LAK on r²SCAN geometries run on amorphous InGaZnO4 of low density (5.24 g/cm³), O atom (bonded to 2 In and 1 Zn; 3.25 Å from the defect) at interstitial H (charge -1; as H on metal; nearest metals In at 1.8 Å, In at 1.9 Å, Zn at 2.6 Å, Ga at 2.8 Å and In at 3.4 Å) (remark: such values missed their lab check; a learned potential made the glass; usually not the lowest form at this charge; includes a lasting rearrangement of the glass) finished: ¹⁷O QCC (C_Q) = 3.96 MHz